First-principles data

formula, symmetry, case, theory, magnetic moment per atom [Bohr magnetons per atom], lab value
PdFe2, C2/c, -, DFT-PBE, 1.93, -
MoVS4, P-6m2, +1% uniaxial strain along [1-100], DFT-PBEsol, 0.12, -
ReEuGdC2, "Pnma, no. 62", -, PBE+U, 2.84, -
Li5V6O12, P-1, -, PBE+U, 0.48, -
AlFeO3, "R32, no. 155", pressurized to 2 GPa, HSE03, 0.00, "AlFeO3 (orthorhombic, Pna21) at ambient pressure: saturation moment per atom = 0.08 μB (powder, approximate, spontaneous magnetization per Fe)"
VAlBa2S6, "P4/mmm, no. 123", -, DFT-PBE, 0.03, -
NiCaSrF6, "Aea2, no. 41", -, PBE+U, 0.22, -
PdIrMn2, "P4/mmm, no. 123", fixed Mn2CoPd cell, DFT-PBE, 2.07, -
FeCuC2O6, "R-3, no. 148", -0.75% equibiaxial strain in (0001), DFT-PBE, 0.50, -
MnNiF4, P4/nbm, -, DFT-PBEsol, 0.50, -
WFe4TeO12, "Cmmm, no. 65", -, HSEsol, 0.22, -
Fe2Ag4O5, "Fddd, no. 70", -, DFT (r2SCAN), 0.00, -
Ni3Pd3FeMn, "Pmmm, no. 47", uniaxial strain ε = +1.6% along [010], DFT (LDA), 1.19, -
PbNi2O3, Cmmm, on the lattice of PbPd2O3, DFT (LDA), 0.27, -
Ni6FeMn, "P4/mmm, no. 123", -0.5% equibiaxial strain in (001), DFT-PBE, 1.24, -
TiCuAg2, "P4/mmm, no. 123", pressurized to 16 GPa, DFT (LDA), 0.35, -